First-principles data

[HISS + one-dimensional multiphonon theory with HSE06 coupling] InGaZnO₄ (IGZO) (space group P2/m, no. 10), (V_Ga–V_O) defect complex, with its cations ordered, on the O site with 2 Ga + 2 Zn neighbours at a mean 1.99 Å, net spin 2 μB at charge +1 and 1 μB at charge 0 (remark: one charge is never the lowest (negative U); from an extrapolated curve; near or past the s-wave limit, so it only shows fast capture; such values missed their lab check badly, and real capture can be far faster): direct multiphonon capture cross-section at 300 K (hole capture at charge 0) = 2e-14 cm²
[r2SCAN-D4//ωB97X-D3(BJ)] gas-phase dissociative electron attachment e⁻ + Si(SiMe3)Cl2 → SiCl2 + SiMe3⁻ (remark: not checked against measurements): thermochemical threshold energy at 0 K = 1.24 eV
[r2SCAN+rVV10] β-Si₃N₄(0001) (6.0 NH₂/nm², 6.0 NH/nm²), N atom (in C6H20N4Ta; bonded to 2 H and Ta; accepting an H bond from N) of the adsorbed product of the step N-Ta(NMe2)4* + NH3 → N-Ta(NH2)(NMe2)3* + HNMe2 (earlier: Ta(NMe2)5 binds at N-H and loses NMe2 as HNMe2), coverage 0.67 per nm² (remark: the product may have lower forms): bond length N-H = 1.01 Å, bond length N-Ta = 2.02 Å, hydrogen-bond length from H to its acceptor (accepted from N) = 2.25 Å, height above the adsorbate-free surface's top heavy atom = 2.5 Å
[harmonic transition-state theory on r2SCAN+rVV10//rev-vdW-DF2] the reaction C2* → 2 C* on Co/Si-terminated CoSi(100) (remark: the same calculation in rev-vdW-DF2 missed its lab check on barriers; the surface itself rearranges; the slab's lower magnetic state isn't used): log10 of the forward rate constant in s⁻¹ (200 °C) = -11.9, log10 of the forward rate constant in s⁻¹ (300 °C) = -7.6, log10 of the forward rate constant in s⁻¹ (400 °C) = -4.5, log10 of the backward rate constant in s⁻¹ (300 °C, per site at unit coverages) = 5.0
[r2SCAN-D4//ωB97X-D3(BJ)] the gas-phase dissociation Hf(NMe2)2(OEt) → Hf(NMe2)(OEt) + NMe2 (remark: not checked against measurements): bond dissociation energy at 0 K = 3.96 eV
[optB88-vdW//rev-vdW-DF2] conversion of adsorbed Al(CH₃)₂Cl and adsorbed TiCl₄ into adsorbed Al(CH₃)₂Cl₂ and adsorbed TiCl₃ on Al-terminated Al₃Ti(110) (remark: the same calculation in rev-vdW-DF2 missed its lab check; an adsorbate has partly split; close to its periodic image, so may depend on the cell's size): activation barrier from the separately adsorbed reactants = 0.99 eV
[LAK on r2SCAN geometries] amorphous In-Zn-O with In:Zn = 5:1, O atom (neighbours In at 2.18 Å (which has 5 O), In at 2.19 Å (6 O), In at 2.25 Å (5 O), In at 2.42 Å (6 O); 3.49 Å from the defect) at an O vacancy (charge +1; the missing O was bonded to 1 In and 2 Zn; nearest metals Zn at 1.8 Å, In at 2.0 Å, Zn at 2.3 Å, In at 3.1 Å and In at 3.6 Å) (remark: not checked against measurements; a learned potential made the glass; it may ionize in a larger cell; this form is never the stable one in HSE06): isotropic ¹⁷O hyperfine coupling = -36.3 MHz, principal ¹⁷O hyperfine value (smallest in size) = -27.3 MHz, principal ¹⁷O hyperfine value (middle in size) = -27.4 MHz, principal ¹⁷O hyperfine value (largest in size) = -54.2 MHz
[B2GP-PLYP-D3(BJ)//ωB97X-D3(BJ)] the gas-phase dissociative electron attachment e⁻ + AlCl2(SH) → AlCl2 + SH⁻ (remark: not checked against measurements): thermochemical threshold energy at 0 K = 1.75 eV
[HSE] cubic calcium fluoride, Na_Ca center, in its lowest form at each charge (remark: not checked against measurements): change in formation energy at a hydrostatic volume change of -1.5% (charge -1, Fermi level at the valence band top) = 34 meV, change in formation energy at a hydrostatic volume change of +1.5% (charge -1, Fermi level at the valence band top) = -37 meV, change in formation energy at -2% biaxial strain in the (001) plane in the most favourable orientation (charge -1, Fermi level at the valence band top) = -7 meV, change in formation energy at +2% biaxial strain in the (001) plane in the most favourable orientation (charge -1, Fermi level at the valence band top) = -197 meV, change in formation energy at -1% strain under uniaxial stress along [110] in the most favourable orientation (charge -1, Fermi level at the valence band top) = 1 meV, change in formation energy at +1% strain under uniaxial stress along [110] in the most favourable orientation (charge -1, Fermi level at the valence band top) = -24 meV
[r²SCAN] Σ3 (111)[1-10] symmetric tilt grain boundary in rock-salt HfN (remark: not checked against measurements): work of separation = 5.15 J/m²
[r2SCAN-D4//ωB97X-D3(BJ)] gas-phase dissociative ionization e⁻ + HfH(vinyl)3 → Hf(vinyl)3⁺ + H + 2 e⁻ (remark: not checked against measurements): thermochemical threshold energy at 0 K = 8.90 eV
[r2SCAN+rVV10] GaN(0001) surface with 3/4 ML NH₂ and 1/4 ML NH₃ atop Ga, after substitution of F for 1.0 NH₂ per nm², 1.05 nm² cell (remark: the polar slab has an unscreened field): shift of the vacuum level from the unmodified surface (against the potential deep in the slab) = 0.20 eV
[transition-state theory on optB88-vdW//r2SCAN+rVV10] α-cristobalite SiO₂(101) surface with a single-silanol density of 4.9 nm⁻², reaction O-[C3H9Si]* + Ru(EtCp)2 → O-Ru(EtCp)* + [C3H9Si]EtCp (Ru(EtCp)2 = bis(ethylcyclopentadienyl)ruthenium) at a full inhibitor layer of (dimethylamino)trimethylsilane (bound by SiMe3(NMe2) + H* → SiC3H9* + C2H7N; 2.5 per nm²), 1.63 nm² cell, gas at 10 Pa (remark: not checked against measurements; from a constrained structure, not a true saddle; the final products' energy is unknown; with estimated vibrations): log10 of the net rate per site in s⁻¹, ignoring competing reactions (150 °C) = -55.6, log10 of the net rate per site in s⁻¹, ignoring competing reactions (250 °C) = -45.6, log10 of the net rate per site in s⁻¹, ignoring competing reactions (350 °C) = -38.8
[ωB97M-V//r2SCAN+rVV10] iPrOH adsorbed on amorphous HfO2 with 6.7 OH per nm², coverage 0.84 per nm², intact (remark: not checked against measurements; one small patch, and a learned potential made the glass): adsorption energy (negative if bound) = -1.32 eV
[ωB97M-V/SMD//B3LYP-D4] the fourth transition state in the aqueous cleavage of the Si-N bond of Si(NH2)2F-NHSiH3 (a cluster model of silicon nitride) by H3PO4, 2 further explicit waters, etchant at 1 mol/L, associative path; at this point: H transfer: Si-N Wiberg bond order (bond to the leaving group) = 0.69, intrinsic atomic orbital charge on the central Si = 1.79 e, intrinsic atomic orbital charge on the leaving N = -1.19 e
[PBE0-D3(BJ)//ωB97X-D3(BJ)] gaseous HfO, name: hafnium monoxide: adiabatic ionization energy = 7.73 eV
[ωB97M(2) with measured sublimation enthalpies] the reaction 1/2 [IrCl3]2(g) + 3/2 H2(g) → Ir(s) + 3 HCl(g) (remark: the same calculation in ωB97M-V missed its lab check): reaction enthalpy at 298 K = -1.93 eV
[HSE] 4H-silicon carbide (space group P6₃mc, no. 186), Co_Si center, in its lowest form at each charge (remark: the spin is unsure; not checked against measurements): transition level above the valence band top at a hydrostatic volume change of -1.5% (-1/-2) = 1.927 eV, transition level above the valence band top at a hydrostatic volume change of +1.5% (-1/-2) = 1.858 eV, transition level above the valence band top at -2% biaxial strain in the (001) plane (-1/-2) = 1.897 eV, transition level above the valence band top at +2% biaxial strain in the (001) plane (-1/-2) = 1.715 eV, transition level above the valence band top at -1% strain under uniaxial stress along [100] in the most favourable orientation (-1/-2) = 1.855 eV, transition level above the valence band top at +1% strain under uniaxial stress along [100] in the most favourable orientation (-1/-2) = 1.847 eV
[PBEsol on HSE06 geometries] wurtzite AlN (space group P63mc), O on N's site next to a vacancy of Al, charge 0, spin 1, about Cs symmetry, nucleus: Al with 4 N at 1.87 to 1.89 Å, 1.87 Å from the atom with the most spin, mean of 2 alike, the lower in isotropic coupling's size of 2 such: net spin on the atom (in its Voronoi cell) = 0.001 electrons
[r2SCAN+rVV10] adsorbed Cl adatom on a free-standing single puckered layer of GeS (remark: not checked against measurements): binding energy of the free neutral atom to the sheet (positive if bound) = 2.12 eV
[transition-state theory on optB88-vdW//r2SCAN+rVV10] clean (110) surface of tungsten, tetrakis(dimethylamido)hafnium adsorbed on a full inhibitor layer of benzaldehyde (bound by benzaldehyde → C7H5O* + ½ H2; 2.0 per nm²), 1.48 nm² cell, gas at 10 Pa (remark: not checked against measurements; with estimated vibrations): log10 of the equilibrium fractional coverage by the intact molecule, ignoring reactions (250 °C) = -9.7
[harmonic transition-state theory on optB88-vdW//rev-vdW-DF2] surface decomposition of MoOBr₃* to MoBr₃* + O* on the Si termination of tetragonal-phase MoSi₂(112) (remark: the same calculation in rev-vdW-DF2 missed its lab check on barriers; the saddle has no imaginary mode on a rigid slab; the saddle is mainly another motion than the bond's breaking; further bonds break past the saddle): log10 of the forward rate constant in s⁻¹ (200 °C) = 10.9, log10 of the forward rate constant in s⁻¹ (300 °C) = 11.2, log10 of the forward rate constant in s⁻¹ (400 °C) = 11.4, log10 of the backward rate constant in s⁻¹ (300 °C, per site at unit coverages) = 4.5
[RPBE//rev-vdW-DF2] CH3C(O)N adsorbed on Ni(111) (remark: the same calculation in rev-vdW-DF2 missed its lab check): formation energy (against CH4(g), NH3(g), H2O(g) and H2(g)) = 3.20 eV
[transition-state theory on rev-vdW-DF2//r2SCAN+rVV10] bare Co(0001), reaction MoO2Cl2 → MoO2Cl* + Cl* at a full inhibitor layer of acetylacetone (enol) (bound by Hacac → C5H7O2* + ½ H2; 2.7 per nm²), 1.47 nm² cell, gas at 10 Pa (remark: not checked against measurements; from a constrained structure, not a true saddle; the adsorbed precursor is ionized, so this holds only at about one per cell; the product can fall back, so it assumes a further step that takes 1 s; the top may be a constrained point on the way into the layer; with estimated vibrations): log10 of the net rate per site in s⁻¹, ignoring competing reactions (250 °C) = -9.7, log10 of the net rate per site in s⁻¹, ignoring competing reactions (400 °C) = -10.5, log10 of the net rate per site in s⁻¹, ignoring competing reactions (550 °C) = -11.0
[r2SCAN+rVV10 on rescaled r2SCAN geometries] Ti (titanium) (space group P6₃/mmc, no. 194), bound vacancy–fluorine pair (remark: not checked against measurements): log10 of the vacancies per host atom needed to trap half of the F (100 °C) = -9.4, log10 of the vacancies per host atom needed to trap half of the F (400 °C) = -5.6, log10 of the vacancies per host atom needed to trap half of the F (800 °C) = -3.8
[HSE06 ΔSCF on r2SCAN geometries] amorphous 1:1:2 indium-gallium-zinc oxide, In atom (with a share of the trapped electrons; neighbours O at 2.05, 2.12, 2.22 and 2.36 Å; nearest metal In at 2.74 Å; 2.78 Å from the defect) at interstitial H (charge -1; as a hydroxyl; nearest metals Ga at 2.4 Å, In at 2.7 Å, In at 2.8 Å, Zn at 3.0 Å and In at 3.0 Å) (remark: not checked against measurements; a learned potential made the glass; it may ionize in a larger cell; metals trap two of the electrons, and in HSE06 such forms are almost never as stable as charge +1; includes a lasting rearrangement of the glass; without the cell's charged background, about 0.2 eV higher per unit of positive charge): core-level In 3d binding-energy shift (relative to its element's mean in the defect-free film) = -0.51 eV
[rev-vdW-DF2] pristine (100) facet of Cu, ordered monolayer of the carboxylic acid C13H26O2 (R-COOH → RCOO* + ½ H2, R = dodecyl), 4.51 molecules per nm², 2 per cell: number of gauche bonds in the tails = 0 per cell, mean number of bonds to the surface = 2.5 per molecule, mean bond length from the molecule's O to the surface's Cu = 2.03 Å
[ωB97M-V//ωB97X-D3(BJ)] gaseous AlMe2(CH2SiMe3), name: dimethyl(trimethylsilylmethyl)aluminium: C 2p share of the orbital emptied by vertical ionization = 80 %, Al 3p share of the orbital emptied by vertical ionization = 7 %, Si 3p share of the orbital emptied by vertical ionization = 4 %, H 1s share of the orbital emptied by vertical ionization = 4 %, root-mean-square radius of the orbital emptied by vertical ionization = 2.1 Å
[PBEsol ΔSCF on HSE06 geometries] Si(110)–SiO₂ interface model 2, mean line of the regular Si atoms inside the Si in a stack (remark: one small model of the interface): core-level Si 2p binding energy (from the valence band maximum of Si, calibrated to one measured line) = 99.60 eV
[HSE06 on r2SCAN geometries] InN (indium nitride) (space group P6₃mc, no. 186), Sb_In at the (0001) I1 stacking fault, charge 0 (remark: not checked against measurements; the reference site may not be converged; the charge may not stay on the guest): segregation energy (on the site nearest the fault plane, negative if bound) = -0.069 eV
[r²SCAN] Al (aluminum) (space group Fm3̄m, no. 225), bound vacancy–oxygen pair (remark: not checked against measurements): log10 of the vacancies per host atom needed to trap half of the O (100 °C) = -2.4, log10 of the vacancies per host atom needed to trap half of the O (400 °C) = -1.6, log10 of the vacancies per host atom needed to trap half of the O (800 °C) = -1.2
[CCSD(T)//ωB97X-D3(BJ)] the gas-phase ion-pair formation e⁻ + GeCl2(NCMe) → GeCl(NCMe)⁺ + Cl⁻ + e⁻, NCMe: acetonitrile (remark: not checked against measurements): thermochemical threshold energy at 0 K = 6.54 eV